{"formula": "SnS-type monolayer of PbGeTe2 (Ge and Te above, Pb and Te below)", "case": "coherent P → −P switching at fixed lattice parameters, s the all-atom path length", "xc": "r2SCAN+rVV10", "remark": "not checked against measurements", "energy relative to the start at s = 0.81 Å [meV per 4-atom cell]": 45.8, "energy relative to the start at s = 0.93 Å [meV per 4-atom cell]": 11.8, "energy relative to the start at s = 1.03 Å [meV per 4-atom cell]": 0.0}